{"compound": "arsenic-tellurium glass (10 at.% As and 90 at.% Te)", "method": "r2SCAN+rVV10", "average bond distance [Å]": 2.772}
{"compound": "Sb–Se glass (46 at.% Sb and 54 at.% Se)", "method": "r2SCAN+rVV10", "remark": "a learned potential made the glass; the Young's modulus and mean coordination missed their lab checks", "average bond distance [Å]": 2.670}